DFT results

crystal	symmetry	case	theory	remark	result
Mn3HgTe4	P1	-	DFT (PBEsol)	-	formation energy per atom 0.01 eV per atom
trigonal BaOsRuO6	P312	-	DFT (PBEsol)	doubtful	net magnetization 0.00 μB/atom
rhombohedral ScInSe2	R3m	-	DFT-LDA	doubtful: it includes the strain energy of another functional's geometry	formation energy per atom -1.19 eV per atom
Ti4C5	I4/m	-	PBEsol+DMFT	-	theoretical Eg 0.00 eV
zinc blende SiGe	-	sheared by +3% between the [001] and [110] axes	vdW-DF3-opt2	-	strain energy per atom 4.148 meV per atom; shear stress τ 2.063 GPa
cubic ZnPd2In	Fm-3m	-	rVV10	-	frequency of the lowest Γ-point optical mode (negative values denote imaginary frequencies) 106.6 cm⁻¹
tetragonal Sr2Ca2Bi2S	I4/mmm	-4.5% uniaxial strain parallel to [001]	DFT (r2SCAN)	without LO-TO splitting	maximum zone-center phonon frequency (no LO-TO splitting) 379 cm⁻¹
tetragonal PbCdSn2Sb4	I-4	(001)-plane biaxial strain: +0.8%	hybrid DFT (HSE06)	-	theoretical Eg 0.00 eV
tetragonal Ti2Cd	I4/mmm	-	hybrid DFT (HSE06)	-	theoretical Eg 0.00 eV
rhombohedral Lu2AsTe	R-3m	-	DFT (r2SCAN)	-	D_calc 9.149 g/cm^3; mean nearest-neighbour (NN) spacing 2.863 Å; unit-cell parameter a 4.099 Å; unit-cell parameter c 20.67 Å; Lu-site bond length averaged over the 6 nearest neighbours 2.934 Å
rhombohedral CdZn3Ge2O8	R-3m	-	PET-OMAD-S (machine-learned potential)	-	bulk modulus B 171 GPa
tetragonal NaAlS2	P-4m2	-	r²SCAN+D3(BJ)	-	formation energy per atom -1.41 eV per atom